Simulation summary

DFT-PBEsol predicts that the In$_{Al}$ defect in HfFePtAl [F$\bar{4}$3m, No. 216] (1/8 substitution) has an electronic DOS in a window of about ±0.4 eV centered on the Fermi energy of 0.523 states/eV per atom, a spin polarization ratio near the Fermi energy of 35.39 %, a M$_{tot}$ per cell of 7.96 μ_B and a highest spin moment of any atom of 1.183 μ_B.
DFT-PBEsol gives Au4Ag [I4/m] an electronic DOS in a window of about ±0.4 eV centered on the Fermi energy of 0.275 states/eV per atom, a polycrystalline shear modulus in the Voigt-Reuss-Hill approximation of 29.40 GPa, an E$_{Hill}$ of 83.20 GPa, a second-order elastic constant C$_{11}$ of 195.7 GPa, a second-order elastic constant C$_{12}$ of 141.2 GPa and a second-order elastic constant C$_{13}$ of 152.4 GPa.
rVV10 gives the neutral V$_{Mo}$ defect (site 3 of 3) in Mo$_{3}$SnS$_{6}$Se$_{2}$ [P3m1, No. 156] (supercell size: 36 atoms) an electronic DOS in a window of about ±0.4 eV centered on the Fermi energy of 0.287 states/eV per atom.
DFT-PBEsol gives La$_{4}$Ni$_{3}$O$_{8}$ [Fmmm, No. 69] an electronic DOS in a window of about ±0.4 eV centered on the Fermi energy of 0.328 states/eV per atom.
DFT-PBEsol gives Sn substituting for Si in Co3Si [P63/mmc] (1 in 6) an electronic DOS in a window of about ±0.4 eV centered on the Fermi energy of 1.379 states/eV per atom, a spin polarization ratio near the Fermi energy of -40.70 %, a M$_{tot}$ per cell of 16.29 μ_B and a highest spin moment of any atom of 1.071 μ_B.
DFT-r2SCAN gives Y substituting for In in PdIn [Pm-3m] (1 in 16) an electronic DOS in a window of about ±0.4 eV centered on the Fermi energy of 0.329 states/eV per atom.
vdW-DF-C09 gives BaSr$_{8}$MgLa$_{2}$ [Imm2, No. 44] an electronic DOS in a window of about ±0.4 eV centered on the Fermi energy of 1.492 states/eV per atom.
DFT-r2SCAN gives AgNi$_{5}$Se$_{8}$ [I$\bar{4}$m2, No. 119] an electronic DOS in a window of about ±0.4 eV centered on the Fermi energy of 0.619 states/eV per atom.
DFT-r2SCAN gives the neutral V$_{Si}$ defect in Sr$_{3}$Pd$_{3}$Si [P$\bar{1}$, No. 2] (supercell size: 28 atoms) (remark: doubtful: the average over energy may be far from the value at the Fermi level itself, and can even change the other way) an electronic DOS in a window of about ±0.4 eV centered on the Fermi energy of 0.443 states/eV per atom.
DFT-PBEsol gives BaAgVTe$_{3}$ [P2$_{1}$/m, No. 11] an electronic DOS in a window of about ±0.4 eV centered on the Fermi energy of 0.523 states/eV per atom, a spin polarization ratio near the Fermi energy of 87.16 %, a polycrystalline shear modulus in the Voigt-Reuss-Hill approximation of 20.36 GPa, an E$_{Hill}$ of 52.51 GPa, a highest spin moment of any atom of 2.122 μ_B and a polycrystalline Poisson's ratio ν (Hill average) of 0.289.
optB88-vdW gives the neutral S$_{i}$ defect in Pt$_{2}$SSe$_{3}$ [P3m1, No. 156] (supercell size: 24 atoms) (remark: doubtful: the average over energy may be far from the value at the Fermi level itself, and can even change the other way) an electronic DOS in a window of about ±0.4 eV centered on the Fermi energy of 0.193 states/eV per atom.
DFT-HSE06 gives Pb$_{2}$FeNbO$_{6}$ [Amm2, No. 38] (remark: not the ground state) an electronic DOS in a window of about ±0.4 eV centered on the Fermi energy of 0.000 states/eV per atom and a highest spin moment of any atom of 4.159 μ_B. When PbFe0.5Nb0.5O3 (alloy, rhombohedral perovskite, R3) is measured, the ordered moment is 0.8 μB (polycrystal, for Fe, 77 K, neutron diffraction).
OFR2 predicts that TiAu$_{2}$ [I4/mmm, No. 139] has an electronic DOS in a window of about ±0.4 eV centered on the Fermi energy of 0.547 states/eV per atom, a spin polarization ratio near the Fermi energy of 39.47 % and a highest spin moment of any atom of 0.344 μ_B.
DFT (LDA) gives a neutral B interstitial in In3Sn [P4/mmm] (32-atom cell) an electronic DOS in a window of about ±0.4 eV centered on the Fermi energy of 0.448 states/eV per atom.
DFT (LDA) predicts that P substituting for N in Ti3Ga2N [P4132] (1 in 4) has an electronic DOS in a window of about ±0.4 eV centered on the Fermi energy of 0.682 states/eV per atom.
DFT-PBEsol gives the Bi$_{Ru}$ defect in CsCl-type RuAl (1/16 substitution) an electronic DOS in a window of about ±0.4 eV centered on the Fermi energy of 0.620 states/eV per atom.